{"formula": "Hf2MnIr", "sg": "Fm-3m", "case": "double counting: fixed, bands: r2scan, kelvin: 600", "xc": "r2SCAN+DMFT at 600 K with a fixed double counting", "minimum of the magnetic-ion character at the VBM and at the CBM (DMFT, 0 if gapless or if the gap is set by a wide band) [%]": 0.00}